Computed values

compound	case	theory	height between the outermost atoms [Å]	mean outward shift of the defect site's first shell of neighbours [Å]	largest shift of a host atom [Å]
CoAuF6	neutral Au vacancy in a sheet, cell size N_atoms = 32	r2SCAN	3.225	0.379	0.658